Computed values

DFT-HSE06 predicts that a neutral Ni-on-Hf antisite in Hf2PdNi3Al2 [P-4m2] (32-atom cell, from the pure elements) (remark: doubtful: it includes the strain energy of another functional's geometry) has a formation energy of 1.81 eV.
DFT (LDA) predicts that a neutral native carbon interstitial in Si₃CGe₂ [Imm2] (pure-element reservoirs, 30-atom supercell) (remark: doubtful: it includes the strain energy of another functional's geometry) has a formation energy of 1.81 eV.
DFT-HSE06 gives a neutral hafnium vacancy (site 2 of 2) in Hf₄NbC₅ [C2/m] (pure-element reservoirs, 30-atom supercell) (remark: doubtful: it includes the strain energy of another functional's geometry) a formation energy of 9.16 eV.
DFT-r2SCAN predicts that a neutral Sb vacancy in CsSnSb [C2/m] (36-atom cell, from the pure elements) has a formation energy of 1.00 eV.
r2SCAN+D3(BJ)-ATM predicts that a neutral phosphorus vacancy (site 3 of 3) in Ga₇P₃Sb₄ [Cm] (pure-element reservoirs, 42-atom supercell) (remark: doubtful: it includes the strain energy of another functional's geometry) has a formation energy of 2.45 eV.
SevenNet-l3i5 (machine-learned potential) predicts that a neutral vanadium vacancy (6-fold site) in V₅GaGe₂ [C2/c] (pure-element reservoirs, 32-atom supercell) has a formation energy of 1.71 eV.
DFT-PBEsol gives a neutral oxygen vacancy (site 1 of 3) in keatite (SiO₂) (36-atom supercell, Si-rich conditions) a formation energy of 1.19 eV.
r2SCAN+SOC predicts that neutral hydrogen at an interstitial site in VRh₆Al [P4/mmm] (pure-element reservoirs, 32-atom supercell) has a formation energy of 0.00 eV.